DFT results

According to r²SCAN-L, neutral interstitial platinum in PtMg2SrGe in I4mm (25-atom simulation cell, with respect to the elemental phases) (remark: doubtful: it includes the strain energy of another functional's geometry) has a formation energy E_f of 0.23 eV.

According to PET-OMat-S (machine-learned potential), a neutral cobalt-site vacancy in CuCoLa2C in P4/mmm (30-atom simulation cell, with respect to the elemental phases) has a formation energy E_f of 2.90 eV.

According to PET-OMat-S (machine-learned potential), a neutral aluminum-site vacancy in AlAuV4C2 in P-6m2 (32-atom simulation cell, with respect to the elemental phases) has a formation energy E_f of 2.79 eV.

According to HSE, a neutral chromium-on-magnesium antisite defect in CrScMgS4 in Imma (28-atom simulation cell, with respect to the elemental phases) (remark: doubtful: it includes the strain energy of another functional's geometry) has a formation energy E_f of 1.67 eV.

According to GGA-PBEsol, a neutral O interstitial in Ba4ScNb3O12 in Im-3m (40-atom cell, from the pure elements) has a formation energy E_f of -1.16 eV.

At the rVV10 level, a neutral tellurium-site vacancy in Nb2Se3Te in P-6m2 (36-atom simulation cell, with respect to the elemental phases) shows a formation energy E_f of 0.78 eV.

At the r²SCAN level, a neutral Te vacancy (site 3 of 4) in CdZn7Se2Te6 in Pmm2 (32-atom cell, from the pure elements) shows a formation energy E_f of 3.02 eV.

According to optB86b-vdW, a neutral gold-on-indium antisite defect in InCu3Au4 in C2/m (32-atom simulation cell, with respect to the elemental phases) (remark: doubtful: it includes the strain energy of another functional's geometry) has a formation energy E_f of 0.37 eV.

According to SevenNet-l3i5 (machine-learned potential), a neutral selenium-site vacancy (4-fold site) in BiK3As6Se12 in P-3 (44-atom simulation cell, with respect to the elemental phases) has a formation energy E_f of 0.91 eV.

According to r²SCAN, neutral interstitial hydrogen in Zn3Pt in Pm-3m (Pt-rich limit, 32-atom supercell) has a formation energy E_f of 0.83 eV.

At the PET-OMat-S (machine-learned potential) level, a neutral aluminum-on-manganese antisite defect (next to 6 Al, 2 Ga and 4 Mn) in Al3GaMn4 in Pmmm (32-atom simulation cell, with respect to the elemental phases) shows a formation energy E_f of 0.57 eV.

At the GGA-PBEsol level, a neutral rhodium-on-gallium antisite defect in Ga3Pd2RhMg3 in P-62m (27-atom simulation cell, with respect to the elemental phases) shows a formation energy E_f of 1.07 eV.

According to HSE, a neutral selenium-site vacancy in GaHg2CuSe4 in I-42m (32-atom simulation cell, with respect to the elemental phases) (remark: doubtful: it includes the strain energy of another functional's geometry) has a formation energy E_f of 2.15 eV.

At the GGA-PBEsol level, neutral interstitial oxygen in NaRbSe in P4/nmm (24-atom simulation cell, with respect to the elemental phases) shows a formation energy E_f of -1.03 eV.

According to r²SCAN, a neutral gold-site vacancy (site 1 of 3) in Au3Pt in Pmm2 (Pt-rich limit, 32-atom supercell) has a formation energy E_f of 0.40 eV.

According to r²SCAN+D3(BJ)-ATM, a neutral H interstitial in Hf3ZrSe6Te2 in P2/m (24-atom cell, from the pure elements) has a formation energy E_f of 0.95 eV.